DFT results

Crystal	System	Functional	Remark	Log10 of the uptake rate on oxidised Cu over that on SiO2 (150 °C)	Log10 of the uptake rate on oxidised Cu over that on SiO2 (250 °C)	Log10 of the uptake rate on oxidised Cu over that on SiO2 (350 °C)
Cu2O(100) with 5.6 bridging OH per nm² (a model of copper's native oxide) versus amorphous SiO2 with 4.1 OH per nm²	initial uptake of bis(tert-butylimido)bis(dimethylamido)molybdenum with no inhibitor, precursor at 10 Pa	transition-state theory on r²SCAN+rVV10 (no better than guessing on published processes)	this method missed its lab check on sticking probabilities; first steps on ideal surfaces, not a film's selectivity; one patch of a glass that a learned potential made; the slab has a lower form; this approach missed its lab check on selectivity; uptake on SiO2 may be too high	0.0	-0.6	-2.0